Calculated properties

When rhombohedral Ba<sub>6</sub>AgAu<sub>2</sub>P (R3) is calculated with DFT-r2SCAN, the NN Ba–P separation is 3.16 Å, the NN Ba–Au separation is 3.31 Å and the NN Ba–Ag separation is 3.43 Å.

We ran DFT-r2SCAN on tetragonal Ti<sub>5</sub>VSb<sub>2</sub> (P-4m2) and found that its calculated density is 6.40 g/cm3.

When tetragonal Sc<sub>3</sub>Ir<sub>2</sub>Pd (P4/mmm) is calculated with DFT-r2SCAN, the 3d orbital population per Sc atom (occupied states) is 1.8, the occupied Sc 3d band centre relative to E<sub>F</sub> is -2.95 eV, the 5d orbital population per Ir atom (occupied states) is 8.1, the occupied Ir 5d band centre relative to E<sub>F</sub> is -3.19 eV, the 4d orbital population per Pd atom (occupied states) is 9.3 and the occupied Pd 4d band centre relative to E<sub>F</sub> is -3.70 eV.

We ran DFT-r2SCAN on monoclinic Ca<sub>8</sub>InGa<sub>2</sub> (C2/m) and found that its DOS(E<sub>F</sub>) is 0.27 per eV per atom.

When Sc4MgHf (P4/mmm) is calculated with DFT-r2SCAN, the wavelength of the dip in R(λ) is 400 nm and the reflectance at the dip is 43 %.

We ran DFT-r2SCAN on cubic ScMoMn<sub>4</sub> (F-43m) and found that its bulk modulus B is 88 GPa.

We ran DFT-r2SCAN on Sr3YIr8 (R3m) and found that its 4d orbital population per Y atom (occupied states) is 2.1, its occupied Y 4d band centre relative to E<sub>F</sub> is -2.84 eV, its 5d orbital population per Ir atom (occupied states) is 8.1 and its occupied Ir 5d band centre relative to E<sub>F</sub> is -2.62 eV.

When rhombohedral Ag<sub>3</sub>Bi<sub>3</sub>ZrSe<sub>8</sub> (R-3m) is calculated with r²SCAN+rVV10, the bulk modulus B is 57 GPa.

When orthorhombic Y<sub>2</sub>ZrNiCu<sub>2</sub>Al<sub>3</sub> (Amm2) is calculated with DFT-r2SCAN, the free-carrier plasma frequency is 3.28 eV, the root-mean-square Fermi velocity is 3.23 ×10⁵ m/s, the bulk resistivity × electron mean free path is 15.5 ×10⁻¹⁶ Ω m², the smallest intraband plasma frequency is 2.77 eV, the largest intraband plasma frequency is 3.99 eV and the ρ<sub>0λ</sub> along the best axis is 9.96 ×10⁻¹⁶ Ω m².

We ran DFT-r2SCAN on YZnAsO (P4/nmm) and found that its linear pressure coefficient of E<sub>g</sub> is 7.4 meV/GPa, its theoretical band gap volume deformation potential is -0.60 eV, its theoretical logarithmic volume derivative of the minimum direct bandgap is -0.49 eV and its inverse volume compressibility is 81.1 GPa.

We ran DFT-r2SCAN on orthorhombic Ba<sub>2</sub>ZnGa<sub>5</sub> (Cmcm) and found that its avg. Bader charge (Ba) is 1.22 e, its avg. Bader charge (Zn) is -0.39 e and its avg. Bader charge (Ga) is -0.41 e.

When BaPd2Au (R-3m) is calculated with DFT-r2SCAN, the ε′(633 nm) is 1.9 and the ε<sub>2</sub> at 633 nm is 20.

We ran r²SCAN+rVV10 on orthorhombic Tl<sub>2</sub>PdBr<sub>2</sub>Cl<sub>2</sub> (Cmmm) and found that its centroid of the occupied Br 4p PDOS (E<sub>VBM</sub> = 0) is -2.47 eV, its 3p orbital population per Cl atom (occupied states) is 5.4 and its centroid of the occupied Cl 3p PDOS (E<sub>VBM</sub> = 0) is -3.17 eV.

We ran DFT-r2SCAN on tetragonal zinc tetracyanonickelate (ZnNi(CN)<sub>4</sub>) (P4<sub>2</sub>/mcm) and found that its NN C–N separation is 1.16 Å, its NN Ni–C separation is 1.83 Å and its NN Zn–N separation is 1.95 Å.

We ran r²SCAN+rVV10 on rhombohedral AgSb<sub>2</sub>TeSe<sub>3</sub> (R-3m) and found that its theoretical E<sub>g</sub>^SOC is 0.00 eV.

We ran DFT-HSE06 on Li2NbRbS4 (I-42m) and found that its theoretical lowest direct bandgap is 3.07 eV and its theoretical E<sub>g</sub>^SOC is 3.06 eV.

When tetragonal ZrRuAl<sub>5</sub> (P4/mmm) is calculated with DFT-r2SCAN, the magnitude of e²qQ/h at the Ru site is 0.716 MHz and the highest ν<sub>NQR</sub>(Ru) is 0.215 MHz.

When trigonal K<sub>3</sub>Li<sub>2</sub>HgF<sub>9</sub> (P-3m1) is calculated with DFT-r2SCAN, the Hg spin moment magnitude (with SOC) is 0.54 Bohr magnetons.

When monoclinic Mg<sub>2</sub>Ag<sub>3</sub>Sn (P2/m) is calculated with DFT-r2SCAN, the EFG tensor eigenvalue V<sub>zz</sub> for Sn is 5.79 ×10²¹ V/m² and the (V<sub>xx</sub> − V<sub>yy</sub>)/V<sub>zz</sub> at the Sn site is 0.93.

We ran DFT-HSE06 on trigonal NaSrLaF<sub>6</sub> (P3) and found that its theoretical energy gap is 9.47 eV.

When triclinic RbMn(CO<sub>3</sub>)<sub>2</sub> (P-1) is calculated with r²SCAN+U, the theoretical lowest direct bandgap is 1.61 eV.

When orthorhombic Cs<sub>2</sub>PtTe<sub>2</sub> (Immm) is calculated with r²SCAN+rVV10 shifted to the HSE06 gap, the index of refraction for a-polarized light (589 nm) is 3.40, the n<sub>b</sub>(589 nm) is 2.80 and the real part of the refractive index for E ∥ c at 589 nm is 2.27.

We ran DFT-r2SCAN on monoclinic Sr<sub>2</sub>ScSbO<sub>6</sub> (C2/m) and found that its calculated density is 5.58 g/cm3. In the lab, Sr2ScSbO6 (tetragonal) shows a density of 5.49 g/cm³.

When BaAgAs (P-6m2) is calculated with r²SCAN+rVV10, the NN Ag–As separation is 2.64 Å and the NN Ba–Ag separation is 3.49 Å.